DFT results

With r2SCAN, we obtain for L10 PdZn [No. 123] a square root of the per-axis mean-square displacement (MSD) of Pd at 298 K of 0.082 Å and a square root of the per-axis mean-square displacement (MSD) of Zn at 298 K of 0.086 Å.
With r2SCAN, we obtain for monoclinic NdAl3(BO3)4 [No. 15] a phonon contribution to the Helmholtz free energy (T = 50 K) of 108 meV per atom, a phonon contribution to the Helmholtz free energy (T = 100 K) of 107 meV per atom, a phonon contribution to the Helmholtz free energy (T = 200 K) of 103 meV per atom, a phonon contribution to the Helmholtz free energy (T = 298 K) of 93 meV per atom, a phonon contribution to the Helmholtz free energy (T = 600 K) of 35 meV per atom and a phonon contribution to the Helmholtz free energy (T = 1000 K) of -91 meV per atom.
With r2SCAN, we obtain for GaOF [No. 92] (remark: signs depend on the cell's orientation) a piezoelectric matrix element e14 (stress-charge form) of 0.05 C/m².
With r2SCAN, we obtain for calcium ferrite-type MgAl2O4 [Pnma] a mean CLTE (200 K) of 6.6 ×10⁻⁶ K⁻¹, a mean CLTE (300 K) of 8.8 ×10⁻⁶ K⁻¹, a mean CLTE (400 K) of 10.0 ×10⁻⁶ K⁻¹, a mean CLTE (500 K) of 10.6 ×10⁻⁶ K⁻¹, a mean CLTE (700 K) of 11.3 ×10⁻⁶ K⁻¹ and a mean CLTE (1000 K) of 11.6 ×10⁻⁶ K⁻¹. In experiments on MgAl2O4 (spinel, Fd-3m), the linear thermal expansion coefficient is 7.6 10⁻⁶/K.